DFT results

With r²SCAN, we obtain for an extra Cu atom in fluorosilicate glass (SiOF) with 7% F (charge -1, mean over cells' lowest sites) (remark: this method missed its lab check; the glass is a bond-switching model) a distance between Cu and the closest atom of 1.93 Å.
Calculations on gaseous RuO3F (name: fluorotrioxoruthenium) with ωB97M-V//ωB97X-D3(BJ) yield an O 2p character of the added electron's orbital in the geometry-optimised anion of 55 %, a Ru 4d character of the added electron's orbital in the geometry-optimised anion of 40 % and a r_rms (added-electron orbital, anion at its optimized geometry) of 1.5 Å.